Calculated properties

- monoclinic Rb2MgGeBr6 (#4): at 0 K, r2SCAN+rVV10 maximum r_ij^S 37.95 pm/V, maximum clamped electro-optic figure of merit n³r 305.1 pm/V, max. n³r^S/ε (ε parallel to the field) 21.21 pm/V
- cubic KSrIrH6 (#216): at 0 K, r2SCAN maximum r_ij^S 4.65 pm/V, maximum clamped electro-optic figure of merit n³r 28.2 pm/V, max. n³r^S/ε (ε parallel to the field) 3.74 pm/V
- monoclinic WSb2O6 (#7): at 0 K, r2SCAN maximum r_ij^S 17.33 pm/V, maximum clamped electro-optic figure of merit n³r 245.2 pm/V, max. n³r^S/ε (ε parallel to the field) 6.88 pm/V
- orthorhombic Na3WO3N (#31): at 0 K, r2SCAN maximum r_ij^S 3.53 pm/V, maximum clamped electro-optic figure of merit n³r 17.7 pm/V, max. n³r^S/ε (ε parallel to the field) 3.24 pm/V
- triclinic Na2Nb4O11 (#1): at 0 K, r2SCAN maximum r_ij^S 102.96 pm/V, maximum clamped electro-optic figure of merit n³r 1124.7 pm/V, maximum clamped electro-optic figure of merit n³r/ε (ε along the field) 14.91 pm/V
- cubic sodium bromate (#198): at 0 K, r2SCAN maximum r_ij^S 1.36 pm/V, max. n³r^S/ε (ε parallel to the field) 1.02 pm/V, maximum clamped electro-optic figure of merit n³r 5.9 pm/V
- triclinic Hg2GaTe3I (#1): at 0 K, r2SCAN+rVV10 maximum r_ij^S 13.00 pm/V, maximum clamped electro-optic figure of merit n³r 310.2 pm/V, maximum clamped electro-optic figure of merit n³r/ε (ε along the field) 25.36 pm/V
- KGeH3 (Cm): at 0 K, r2SCAN+rVV10 maximum r_ij^S 4.82 pm/V, maximum clamped electro-optic figure of merit n³r 28.8 pm/V, max. n³r^S/ε (ε parallel to the field) 5.50 pm/V
- orthorhombic RbHIBr (#46): at 0 K, r2SCAN+rVV10 maximum r_ij^S 4.39 pm/V, maximum clamped electro-optic figure of merit n³r 25.8 pm/V, maximum clamped electro-optic figure of merit n³r/ε (ε along the field) 3.13 pm/V
- LaTiVO6 (Pna21): at 0 K, r2SCAN maximum r_ij^S 14.61 pm/V, maximum clamped electro-optic figure of merit n³r 188.9 pm/V, max. n³r^S/ε (ε parallel to the field) 9.32 pm/V
- NaVWO6 (R3): at 0 K, r2SCAN maximum r_ij^S 35.51 pm/V, maximum clamped electro-optic figure of merit n³r 417.1 pm/V, max. n³r^S/ε (ε parallel to the field) 20.91 pm/V
- rhombohedral SrReN3 (#161): at 0 K, r2SCAN maximum r_ij^S 12.19 pm/V, maximum clamped electro-optic figure of merit n³r 332.5 pm/V, maximum clamped electro-optic figure of merit n³r/ε (ε along the field) 16.29 pm/V
- monoclinic NaTiO(PO4) (#9): at 0 K, r2SCAN maximum r_ij^S 56.11 pm/V, maximum clamped electro-optic figure of merit n³r 516.4 pm/V, max. n³r^S/ε (ε parallel to the field) 17.15 pm/V
- BeV2O6 (C2): at 0 K, r2SCAN maximum r_ij^S 2.36 pm/V, maximum clamped electro-optic figure of merit n³r 15.6 pm/V, max. n³r^S/ε (ε parallel to the field) 1.99 pm/V